Simulation summary

amorphous In-Ga-Zn oxide (In:Ga:Zn = 1:3:6), O atom (neighbours Ga at 1.88 Å (which has 4 O), Zn at 1.97 Å (4 O), Zn at 2.04 Å (3 O), In at 2.13 Å (5 O); 2.62 Å from the defect) at an O vacancy holding one H (charge +1; as H on metal; the missing O was bonded to 1 Ga and 3 Zn; nearest metals Zn at 1.8 Å, Zn at 1.8 Å, Zn at 2.7 Å, Zn at 2.9 Å and Ga at 2.9 Å) by HSE06 ΔSCF on r2SCAN geometries (remark: not checked against measurements; a learned potential made the glass; includes a lasting rearrangement of the glass; without the cell's charged background, about 0.2 eV higher per unit of positive charge) → core-level O 1s binding-energy shift (relative to its element's mean in the defect-free film) 0.90 eV
surface-fluorinated bixbyite In<sub>2</sub>O<sub>3</sub>(111), 3.4 bridging F nm⁻², recoil ejection of InF from the surface, In at z<sub>top</sub> − 1.50 Å (z<sub>top</sub> = highest atom), InF kicked as one unit along the outward normal with its shared ligands, bonded to the surface via 3 In-O, 2 In-F and 2 F-In, A = 1.78 nm², T = 0 K by DFT (r2SCAN) → mean length of its In-O bonds to the surface (before the kick) 2.11 Å, mean length of its In-F bonds to the surface (before the kick) 2.22 Å, mean length of its F-In bonds to the surface (before the kick) 2.38 Å, In-F bond length within the group (before the kick) 2.22 Å, total Bader charge of the group (before the kick) 1.22 e, Bader charge of the kicked In (before the kick) 2.00 e
SiH<sub>3</sub>SiH<sub>2</sub> on Ni-terminated δ-Ni<sub>2</sub>Si(100) (b < a < c setting) with 5.7 Cl nm⁻² preadsorbed, slab cell with a surface area of 1.05 nm² by RPBE//rev-vdW-DF2 (remark: the same calculation in rev-vdW-DF2 missed its lab check on clean surfaces; the layer rearranges into a higher form than its reference, and a lower one may exist; an adsorbate has partly split) → formation energy (against SiH4(g) and H2(g)) -0.17 eV
zinc-blende indium monophosphide in F-43m, Be–Si complex (Be<sub>In</sub>–Si<sub>In</sub>), energetically preferred configuration in each charge state by DFT (r2SCAN) → relaxation volume (charge 0) -41.4 Å³, slope of the formation energy with tensile biaxial strain in the (001) plane (charge 0, minimum over orientations) 157 meV/%, slope of the formation energy with tensile biaxial strain in the (001) plane (charge 0, maximum over orientations) 166 meV/%, slope of the formation energy with tensile strain under uniaxial stress along [110] (charge 0, minimum over orientations) 76 meV/%, slope of the formation energy with tensile strain under uniaxial stress along [110] (charge 0, maximum over orientations) 82 meV/%
the second transition state in the aqueous cleavage of the Ge-Si bond of GeH(OH)2-SiH3 (a cluster model of SiGe) by NH2O⁻, 3 further explicit waters, etchant at 1 mol/L, associative path; at this point: Ge-Si breaks by B3LYP-D4/C-PCM → Ge-Si distance (bond to the leaving group) 3.253 Å, magnitude of the imaginary frequency 122 cm-1
Al(iPr-amd) adsorbed on Al-terminated Ni2Al3(10-11), iPr-amd: N,N'-diisopropylacetamidinate by rev-vdW-DF2 → net Bader charge on the adsorbate -1.69 e, work function change on adsorption (one adsorbate per 1.93 nm²) -0.58 eV, highest harmonic wavenumber of the adsorbate 3025 cm-1
(0001)-oriented LaF<sub>3</sub> surface, ligand transfer F* + HI → I* + HF, which hands I to a top La atom (originally bonded to 9 F), 1.33 nm² slab cell by r2SCAN+rVV10 (remark: this method missed its lab check on barriers; a higher saddle may lie on the way; a lower path may exist; a more strongly bound state lies off this path; other bonds change too; the saddle may be that of another motion) → overall barrier (largest rise from any state to a later one, desorption included) 0.56 eV
Hf(NH<sub>2</sub>)F<sub>4</sub>(ads) → Hf(NH<sub>2</sub>)F<sub>3</sub>(ads) + F(ads) on HfN(100) with mixed Hf/N termination by RPBE//rev-vdW-DF2 (remark: this method puts whole depositions too far uphill) → reaction energy (each species adsorbed separately) 0.56 eV
amorphous indium zinc oxide with an atomic In:Zn ratio of 1:1, Zn atom (with a share of the trapped electrons; neighbours O at 1.98, 2.02 and 2.10 Å; nearest metal In at 2.72 Å; 4.08 Å from the defect) at interstitial H (charge -1; as a hydroxyl; nearest metals Zn at 2.5 Å, Zn at 2.6 Å, Zn at 2.7 Å, In at 2.9 Å and Zn at 3.2 Å) by LAK ΔSCF on r2SCAN geometries (remark: not checked against measurements; a learned potential made the glass; it may ionize in a larger cell; metals trap two of the electrons, and in HSE06 such forms are almost never as stable as charge +1; without the cell's charged background, about 0.2 eV higher per unit of positive charge) → core-level Zn 2p binding-energy shift (relative to its element's mean in the defect-free film) -0.30 eV
amorphous Nb<sub>2</sub>O<sub>5</sub> with one added Ni atom, q = +2, average of the lowest-energy sites of the cells by DFT (r2SCAN) (remark: this method missed its lab check; a learned potential made the glass) → distance from Ni to its nearest atom 1.92 Å
isolated Al adatom at a close-packed step edge of Nb(110) by transition-state theory on PBEsol (remark: the same calculation in r2SCAN+rVV10 missed its lab check on barriers; the prefactor is assumed, and may be tenfold off) → rate per path of descending the step by exchange (25 °C) 86000 s⁻¹, rate per path of descending the step by exchange (100 °C) 2.8e+06 s⁻¹, rate per path of descending the step by exchange (250 °C) 1.6e+08 s⁻¹, rate per path of descending the step by exchange (400 °C) 1.4e+09 s⁻¹
amorphous indium zinc oxide with an atomic In:Zn ratio of 1:5, Zn atom (bonded to 5 O; 3.28 Å from the defect) at an O vacancy with one H 2.3 Å away (charge -1; as H on metal; the missing O was bonded to 1 In and 4 Zn; the metals nearest to the vacant site are Zn at 1.5 Å, Zn at 1.7 Å, Zn at 2.0 Å, Zn at 2.4 Å and In at 2.4 Å) by DFT (r2SCAN) (remark: not checked against measurements; a learned potential made the glass; it may ionize in a larger cell; metals trap two of the electrons, and in HSE06 such forms are almost never as stable as charge +1; without the cell's charged background, about 0.2 eV higher per unit of positive charge; with the core hole its sign may differ) → initial-state Zn 1s binding-energy shift (relative to its element's mean in the defect-free film) -0.19 eV, initial-state Zn 1s binding-energy shift (relative to the same atom without the defect) 0.00 eV
Ti_Co at the coincidence interface of B20 CoSi(001) with O-terminated α-quartz SiO<sub>2</sub>(0001), solute replacing the most compressed Co atom, one per 1.54 nm², 8:7 surface-cell coincidence, 0° rotation, strain on SiO<sub>2</sub> 2.9% and 1.8% by DFT (r2SCAN) (remark: not checked against measurements; an idealized interface, with no sites tried inside the SiO2; the partner has distorted; r2SCAN probably overstates its magnetism; the host has moments that may be an artifact; the interface was relaxed in a higher electronic state) → segregation energy from a substitutional site in bulk CoSi (negative if bound) -0.38 eV
reactant complex (RC) for the insertion reaction TaI<sub>5</sub> + GeH<sub>2</sub> → Ta(GeH<sub>2</sub>I)I<sub>4</sub> in the gas phase, singlet state by PW6B95-D3(BJ)//ωB97X-D3(BJ) (remark: not checked against measurements) → enthalpy at 298 K relative to the separated reactants -145.6 kJ/mol
O solute at the Σ9 (114)[1-10] STGB in fcc Ir, occupying Ir lattice sites, 3.19 solutes per nm² by PBEsol + SOC + Landauer transport (remark: the same calculation in r2SCAN missed its lab check on pure metals' clean boundaries; a lower structure may exist; may not be converged) → specific resistance added to the clean boundary's 0.154 fΩ m², specific resistance 0.739 fΩ m², mean electron reflection probability 59.0 %, Landauer conductance per area 0.7988 ×10¹⁵ S/m²
W in Im-3m, ordered alloy with Ag on 1 of 16 W sites, neutral W15Ag cell of symmetry Pm-3m, in tension along [100], other stresses relaxed by RPBE → true tensile stress (at 15% tensile strain) 20.0 GPa, true tensile stress (at 17.5% tensile strain) 19.5 GPa
hexagonal lanthanum(III) oxide, Sb-on-La substitution (Sb<sub>La</sub>), charge +1, spin 1/2, about C3v symmetry, nucleus: O with 4 La at 2.35 to 2.48 Å, 3.99 Å from the atom with the most spin by PBEsol on HSE06 geometries (remark: this charge is never the stable one) → isotropic ¹⁷O hyperfine coupling a -1.28 MHz, axial ¹⁷O hyperfine coupling b (A∥ = a + 2b) -1.07 MHz, quadrupole coupling eQVzz/h of ¹⁷O -0.57 MHz, net spin on the atom (in its Voronoi cell) 0.011 electrons
polar orthorhombic ZrO<sub>2</sub> (space group Pca2₁), epitaxial constraint: polar phase (101), biaxial strain +2%, orientation chosen by lowest energy for this phase by DFT (r2SCAN) (remark: not checked against measurements) → calculated band gap 4.36 eV
amorphous silicon oxycarbide with 9% C and without H, containing one interstitial Ir atom, lowest-energy site per supercell, averaged over supercells by r2SCAN+rVV10 on r2SCAN geometries (remark: not checked against measurements; the glass is a bond-switching model) → transition level above valence band (+3/+2) 0.08 eV, transition level above valence band (+2/+1) 0.54 eV, transition level above valence band (+1/0) 2.56 eV, transition level above valence band (0/-1) 2.82 eV
4H-carborundum in P6<sub>3</sub>mc, complex of a vanadium-on-Si substitution and an interstitial F atom, 4H polytype, charge -1, spin 1/2, on the hexagonal site of Si, about Cs symmetry, nucleus: C with 3 Si at 1.83 to 1.90 Å and 1 V at 2.03 Å, 2.03 Å from the atom with the most spin, mean of 3 alike by hybrid DFT (HSE06) (remark: a mean over unlike nuclei or directions) → isotropic ¹³C hyperfine coupling a -19.9 MHz, axial ¹³C hyperfine coupling b (A∥ = a + 2b) -1.74 MHz, net spin on the atom (in its Voronoi cell) -0.031 electrons, net s spin on the atom (in its PAW sphere) -0.004 electrons, net p spin on the atom (in its PAW sphere) -0.025 electrons
hydroxylated (-111) face of monoclinic-phase HfO<sub>2</sub> bearing 2.3 terminal and 2.3 bridging OH groups per square nanometer, C atom (bonded to 2 H and 2 C; one of 2 alike) of intact adsorbed BuNH2, surface coverage 0.76 nm⁻² by HSE06 ΔSCF on r2SCAN+rVV10 geometries (remark: not checked against measurements) → core-level C 1s binding-energy shift (relative to C bonded to 2 H and 2 C in gaseous BuNH2, a mean over 2 such atoms) -0.27 eV
HF<sub>2</sub>⁻-mediated Si–Ge bond breaking with NH<sub>4</sub>⁺ participation in the SiGe model compound SiH(GeH<sub>3</sub>)(OH)-GeH<sub>3</sub> in water, 3 additional explicit water molecules, 1 M preassociated etchant, associative pathway by LC-ωPBE-D3(BJ)/SMD//B3LYP-D4 (remark: this method missed its lab check) → Gibbs energy of the product complex relative to the separated reactants (25 °C) -77.4 kJ/mol
the aqueous cleavage of the Si-H bond of SiH(CH3)2-H (a cluster model of hydrogen-rich SiC or SiCO) by OH⁻, 3 further explicit waters, etchant at 1 mol/L, associative path by PBE0-D3(BJ)/SMD//B3LYP-D4 (remark: this method missed its lab check; the change with temperature is unreliable) → log10 of the Eyring rate per bond in s⁻¹ (80 °C, 1 mol/L of etchant) 0.0
a-InGaZnO (In:Ga:Zn = 10:1:1), O atom (bonded to 2 In and 1 Zn; 2.73 Å from the defect) at an O vacancy holding one H (charge +1; as H on metal; the missing O was bonded to 2 Ga and 1 Zn; nearest metals Ga at 1.8 Å, Zn at 1.9 Å, Ga at 2.8 Å, Ga at 3.2 Å and In at 3.5 Å) by DFT (r2SCAN) (remark: such values missed their lab check; a learned potential made the glass) → quadrupole coupling C_Q of ¹⁷O 3.01 MHz, field-gradient asymmetry η 0.39